1. Sr8Ag (I4/mmm), (101) surface, 8.4 Å film: TASK (remark: doubtful) density of states N(E) averaged over approximately E$_F$ ± 0.2 eV 0.913 states/eV per atom
2. roterbärite (CuPdBiSe$_3$), (001) slab, 20.0 Å film: DFT-HSE06 electron affinity 4.2 eV
3. rock-salt InAs (Fm-3m), Sb substituting for In, 1 in 27: optPBE-vdW (remark: doubtful) density of states N(E) averaged over approximately E$_F$ ± 0.4 eV 0.444 states/eV per atom
4. MnAgIn$_2$Se$_3$S (Cm, monoclinic): DFT-r2SCAN (remark: doubtful: it includes the strain energy of another functional's geometry) mixing enthalpy with respect to I-42m MnAgIn$_2$Se$_4$ and I-42m MnAgIn$_2$S$_4$ 0.847 meV/atom
5. L12 TaCo$_3$ (Pm-3m, cubic), gallium replacing cobalt ($\mathrm{Ga_{Co}}$), 1 in 24: SOGGA11 substitution energy -0.1 eV
6. Ag$_7$Cu$_3$ (P4/mmm, tetragonal): MACE-MPA-0 (machine-learned potential) bulk elastic modulus 90 GPa
7. SrScAs (P4/nmm, tetragonal), neutral scandium-on-arsenic antisite ($\mathrm{Sc_{As}}$), 48-atom cell: DFT-HSE06 density of states N(E) averaged over approximately E$_F$ ± 0.4 eV 0.636 states/eV per atom
8. AuInSb (P3m1), (11-20) surface, 12.2 Å film: DFT-HSE06 workfunction 4.5 eV